First-principles data

* InGeGaTe$_{3}$ in I4mm, no. 107, (100) biaxial strain, ε$_{∥}$ = +2%, ε$_{⊥}$ = 0: DFT-LDA calculated electronic band gap 0.00 eV
* AlSiTe in R-3m, no. 166: DFT-LDA formation energy per atom -0.23 eV/atom
* Mo$_{2}$WTa in C2/m, no. 12: AM05 formation energy per atom -0.09 eV/atom
* Ni$_{2}$Al$_{3}$ in Immm, no. 71: r²SCAN calculated electronic band gap 0.00 eV
* Cd$_{2}$AsCl in I-42d, no. 122: r2SCAN+D3(BJ) (remark: doubtful: it includes the strain energy of another functional's geometry) formation energy per atom -0.54 eV/atom
* ordered In$_{0.2}$Ga$_{0.6}$Al$_{0.2}$P in Imm2, no. 44: r²SCAN volume per atom 21.4 Å^3/atom
* Au$_{3}$Ti$_{2}$Mg in P4/mmm, no. 123: r²SCAN ρ 11.48 g/cm³, average nearest-neighbor distance ⟨d$_{NN}$⟩ 2.829 Å, a 3.035 Å, unit-cell edge length c 11.17 Å, average of the 12 shortest interatomic distances from the Au site 2.905 Å
* HfZrHg2 in P4mm: r²SCAN (remark: without LO-TO splitting) highest Γ-point phonon frequency 172 cm-1
* Ta$_{4}$CN in P-3m1, no. 164: GGA-PBEsol bulk modulus 281 GPa
* CrP$_{2}$ (chromium diphosphide) in P-6m2, no. 187: BEEF-vdW (remark: without LO-TO splitting) highest Γ-point phonon frequency 515 cm-1
* stannite copper cadmium tin selenide in I-42m, no. 121, +4.5% uniaxial strain parallel to [001]: PET-MAD-S 1.6 (machine-learned potential) (remark: without LO-TO splitting) highest Γ-point phonon frequency 214 cm-1
* AuAg$_{4}$Ca in R3m, no. 160: GGA-PBEsol formation energy per atom -0.24 eV/atom
* IrMnTe in F-43m, no. 216: HSE elastic stiffness coefficient c$_{44}$ 36.75 GPa, maximum site-projected spin moment 4.294 μ_B, isotropic Poisson ratio (VRH) 0.373, aggregate compressional wave velocity V$_{P}$ 4.009 km s⁻¹, polycrystalline transverse sound velocity 1.803 km s⁻¹, θ$_{D}$ from the mean sound velocity 224.8 K
* Be$_{4}$MgSSe$_{4}$ in I-4m2, no. 119: HSE ρ 3.753 g/cm³, average nearest-neighbor distance ⟨d$_{NN}$⟩ 2.241 Å, a 3.676 Å, unit-cell edge length c 26.73 Å, average of the 4 shortest interatomic distances from the Mg site 2.516 Å
* CaF2-type cobalt disilicide, -3% uniaxial strain parallel to [111]: r²SCAN electrical resistivity at 300 K 9.1 uOhm cm; vs experiment: unstrained CoSi2 (fluorite, Fm-3m): resistivity 15 μΩ cm (298 K, approximate)
* CaNbVO6 in Cm: DD-RSH-CAM calculated electronic band gap 5.26 eV
* TlMnTi$_{2}$ in P4/mmm, no. 123: HSE (remark: doubtful: it relaxed to a cell whose proportions differ from the given one's by over 8%) density of states N(E) averaged over approximately E$_{F}$ ± 0.4 eV 0.368 states/eV per atom
* PtK$_{2}$F$_{4}$Cl$_{2}$ in I4/mmm, no. 139: TPSS calculated minimum vertical band gap 2.038 eV
* Au$_{3}$AgLa in Imm2, no. 44: HSE formation energy per atom -0.51 eV/atom
* GaAu$_{3}$Sr$_{2}$ in Pmm2, no. 25: r²SCAN (remark: without LO-TO splitting) highest Γ-point phonon frequency 190 cm-1
* Sn$_{2}$GePb$_{9}$ in P3m1, no. 156: AM05 volume per atom 38.7 Å^3/atom
* PbS$_{2}$ (lead(IV) sulfide) in R-3m, no. 166, constrained to the SnS$_{2}$ lattice: DFT-LDA (remark: doubtful: the gap is so narrow that the bands may be crossed or inverted) calculated electronic band gap 0.02 eV
* Na$_{2}$GeN$_{2}$ in I4/mmm, no. 139, (100) plane strained biaxially by -1.5%: GGA-PBEsol lowest Γ-point phonon frequency excluding acoustic modes (imaginary reported as negative) 82.57 cm-1
* K2SrSnTe4 in I-42m, +1.5% uniaxial strain along [100], other dimensions held: HSE calculated minimum vertical band gap 1.770 eV
* Sn$_{2}$Ba$_{3}$S$_{7}$ in I4/mmm, no. 139: GGA-PBEsol lowest Γ-point phonon frequency excluding acoustic modes (imaginary reported as negative) 29.04 cm-1
* Cu$_{3}$SbTe$_{4}$ in I-42m, no. 121: GGA-PBEsol formation energy per atom -0.01 eV/atom
* ordered Zr$_{0.5}$Ti$_{0.5}$N in P-6m2, no. 187: r²SCAN calculated electronic band gap 0.00 eV
* Mg2Sn3S5 in R-3m: r²SCAN ρ 4.293 g/cm³, average nearest-neighbor distance ⟨d$_{NN}$⟩ 2.769 Å, a 3.921 Å, unit-cell edge length c 49.25 Å, average of the 6 shortest interatomic distances from the Sn site 2.880 Å
* CoGe2 in C2/m: r²SCAN ρ 7.923 g/cm³, average nearest-neighbor distance ⟨d$_{NN}$⟩ 2.393 Å, a 8.317 Å, b 3.396 Å, unit-cell edge length c 7.015 Å, conventional-cell β 120.2 deg; vs experiment: CoGe2 (face-centered orthorhombic): density 7.5 g/cm³
* SrZrSO6 in P312, +3.6% shear strain between [11-20] and [0001]: r²SCAN low-frequency dielectric constant 17.6
* NiV in P4/mmm, no. 123: TM volume per atom 11.6 Å^3/atom
* BaIn2 in Imma, -0.75% biaxial strain in the (001) plane: r²SCAN density of states N(E) averaged over approximately E$_{F}$ ± 0.2 eV 0.194 states/eV per atom, ΔE vs. the undeformed cell 0.738 meV atom⁻¹, direction-averaged in-plane stress σ$_{ip}$ (positive for tension) -0.484 GPa